Computed values

We ran BEEF-vdW on a (010)-oriented surface of orthorhombic Zr6FeCo5 in Cmmm (13.3 Å thin film) and found that its magnetic moment is 0.21 μB per atom.
When a Zn_Cr center (site 1 of 2) in rhombohedral ScVCr2O6 in R3 (site fraction 1/8) is calculated with r2SCAN+rVV10, the net spin moment of the cell is 14 μB and the largest spin moment on one atom is 2.532 μB.
We ran SevenNet-0 (machine-learned potential) on monoclinic Al3VO6 in Cm and found that its volume is 9.6 Å³ per atom.
We ran PBEsol+DMFT on a (100)-oriented surface of tetragonal Ta2MoSi2 in P4/mbm (6.5 Å thin film) and found that its largest lasting moment of a d shell in the paramagnet is 0.000 μB and its largest instantaneous moment of a d shell is 1.761 μB.